With HSE06 ΔSCF on r2SCAN+rVV10 geometries, we obtain for a Hf atom (in Cl3Hf; bonded to 3 Cl, and to 3 O of the surface) of the adsorbed product of the step O-H* + HfCl4 → O-HfCl3* + HCl on hydroxyl-covered β-Ga2O3(010) slab with 5.8 terminal and 5.8 bridging OH per nm² of surface (θ = 0.73 nm⁻²) (remark: its lab check passed, but had no case like this; its calibration, in a metal, may not carry over; the product may have lower forms; less sure for a transition metal in a compound) a Hf 4f7/2 BE (vs. E_vac of the adsorbate-free surface, one-point calibration to experiment) of 22.43 eV.
Calculations on a surface Hf atom (bonded to 6 O, and to N of the adsorbate; 3.2 Å below the adsorbate-free surface's top heavy atom) beside intact adsorbed pyridine on amorphous HfO2 surface with OH at an areal density of 6.7 nm⁻² (θ = 0.84 nm⁻²) with HSE06 ΔSCF on r2SCAN+rVV10 geometries (remark: its lab check passed, but had no case like this; one small patch, and a learned potential made the glass; its calibration, in a metal, may not carry over; less sure for a transition metal in a compound) yield a Hf 4f7/2 BE (vs. E_vac of the adsorbate-free surface, one-point calibration to experiment) of 20.77 eV.
Calculations on a Hf atom (in C6H18HfN3OZn; bonded to O and 3 N) of the adsorbed product of the step Zn-O-H* + Hf(NMe2)4 → Zn-O-Hf(NMe2)3* + HNMe2 (earlier: ZnMe2 binds at O-H and loses Me as CH4, then H2O replaces the grafted group's Me with OH, releasing CH4) on α-cristobalite SiO2(101) with 4.9 Q³ silanols/nm² (θ = 0.61 nm⁻²) with HSE06 ΔSCF on r2SCAN+rVV10 geometries (remark: its lab check passed, but had no case like this; its calibration, in a metal, may not carry over; the product may have lower forms; less sure for a transition metal in a compound) yield a Hf 4f7/2 BE (vs. E_vac of the adsorbate-free surface, one-point calibration to experiment) of 21.05 eV.
With r2SCAN ΔSCF on r2SCAN+rVV10 geometries, we obtain for a Hf atom (bonded to 4 Cl, and to 2 O of the surface) of intact adsorbed HfCl4 on ZrO2(-111) (monoclinic, hydroxylated, bridging OH at 4.5 nm⁻²) (θ = 0.75 nm⁻²) (remark: its lab check passed, but had no case like this; its calibration, in a metal, may not carry over; a bond of the surface opens; less sure for a transition metal in a compound) a Hf 4f7/2 BE (vs. E_vac of the adsorbate-free surface, one-point calibration to experiment) of 21.75 eV.
With PBEsol ΔSCF on r2SCAN+rVV10 geometries, we obtain for a Hf atom (in C3H9HfO3; bonded to 3 O, and to 4 N of the surface) of the adsorbed product of the step N-H* + Hf(OMe)4 → N-Hf(OMe)3* + MeOH on β-Si3N4(0001) with 6.0 NH2 and 6.0 NH per nm² (coverage 0.67 per nm²) (remark: its lab check passed, but had no case like this; its calibration, in a metal, may not carry over; the product may have lower forms; less sure for a transition metal in a compound) a Hf 4f7/2 BE (vs. E_vac of the adsorbate-free surface, one-point calibration to experiment) of 19.16 eV.
With HSE06 ΔSCF on r2SCAN+rVV10 geometries, we obtain for a Hf atom (in Cl3Hf; bonded to 3 Cl, and to P of the surface) of the adsorbed product of the step HfCl4 → HfCl3* + Cl* on bare InP(110) (coverage 0.68 per nm²) (remark: its lab check passed, but had no case like this; its calibration, in a metal, may not carry over; the product may have lower forms; less sure, as electrons probably drifted into a level that the hole pulls down; less sure for a transition metal in a compound) a Hf 4f7/2 BE (vs. E_vac of the adsorbate-free surface, one-point calibration to experiment) of 22.17 eV.
With RPBE ΔSCF on r2SCAN+rVV10 geometries, we obtain for a Hf atom (bonded to 3 N and 5 C) of intact adsorbed HfCp(NMe2)3 on bare Mo(110) (coverage 0.89 per nm²) (remark: its lab check passed, but had no case like this; its calibration, in a metal, may not carry over; less sure for a transition metal in a compound) a Hf 4f7/2 BE (vs. EF, one-point calibration to experiment) of 15.65 eV.
With PBEsol ΔSCF on r2SCAN+rVV10 geometries, we obtain for a Hf atom (bonded to O and 11 C) of gaseous methoxo(methyl)bis(methylcyclopentadienyl)hafnium (Hf(MeCp)2Me(OMe)) (free gas-phase molecule) (remark: its lab check passed, but lacked some of these elements; its calibration, in a metal, may not carry over; less sure for a transition metal in a compound) a Hf 4f7/2 ionization potential (IP, relative to vacuum, aligned to one experimental line) of 20.62 eV.